compound	space group	method	heat of formation [eV/atom]
Zr$_3$N$_2$	R$\bar{3}$c	DFT (r2SCAN)	-1.58
ZnCa$_5$	P4/mmm	DFT (r2SCAN)	-0.07
GaFe$_4$	I4/m	DFT (r2SCAN)	-0.04
In$_2$Eu$_5$Sb$_6$	Pbam	r2SCAN+rVV10	-1.00
RaVF6	C2/m	r2SCAN+U	-3.54
CaMgSn2	P4/mmm	DFT (r2SCAN)	-0.42
In$_2$SmKI$_6$	R3	r2SCAN+rVV10	-1.15
Nb4Mo2C3As3	C2/c	DFT (r2SCAN)	-0.54
Pt5Cu2Ge	Pbam	DFT (r2SCAN)	-0.25
C$_4$H$_6$O$_6$	P$\bar{1}$	r2SCAN+rVV10	-0.86
Ga$_9$Ag$_2$Sr$_3$	Immm	DFT (r2SCAN)	-0.41
Y$_4$SbAs$_2$P	P2/m	r2SCAN+rVV10	-1.70
SnPtTb	Pnma	DFT (r2SCAN)	-1.18
ScHfTa2C4	P2/m	DFT (r2SCAN)	-0.90
Al$_3$TiSc$_{12}$	P4/mmm	DFT (r2SCAN)	-0.16
NpIn$_2$PbCl$_8$	P2/m	r2SCAN+U	-1.51